Calculated properties

r²SCAN predicts that the (211) surface of Li3RhAl4 (Im-3m) has a surface energy per unit area of 1.08 J/m^2.

r²SCAN gives the (100) surface of MnPd15Sn4 (P4/mmm) a surface energy per unit area of 1.55 J/m^2.

r²SCAN gives the (001) surface of Hf2Ni (I4/mcm) (no spin) a surface energy per unit area of 2.18 J/m^2.

r²SCAN gives a (011)-oriented surface of orthorhombic CaIr$_{3}$Si$_{2}$ (Imma) a surface energy per unit area of 2.04 J/m^2.

r²SCAN gives a (10-14)-oriented surface of hexagonal Eu$_{2}$ZnGe$_{3}$ (P6$_{3}$/mmc) a surface energy per unit area of 0.81 J/m^2.

r²SCAN predicts that a (10-10)-oriented surface of hexagonal CaAgAs (P-62m) has a surface energy per unit area of 0.96 J/m^2.

r²SCAN predicts that the (101) surface of ZnCl2 (I-42d) has a surface energy per unit area of 0.29 J/m^2.

r²SCAN gives the (111) surface of LiYRuH6 (F-43m) (remark: may be polar) a surface energy per unit area of 1.06 J/m^2.